DFT results

1T-hafnium disulphide (+0.8% biaxial strain in the (0001) plane) was studied in PBE+D3(BJ), where its energy relative to the unstrained structure equals 1.337 meV per atom and its average in-plane stress (σ<sub>xx</sub> + σ<sub>yy</sub>)/2 (tensile > 0) equals 1.326 GPa. Within GGA-PBEsol, PbCd<sub>2</sub>S<sub>3</sub> (#9) (-3.6% uniaxial strain along [010]) is found to have an energy relative to the unstrained structure of 0.898 meV per atom and a uniaxial tensile stress (negative in compression) of -0.327 GPa.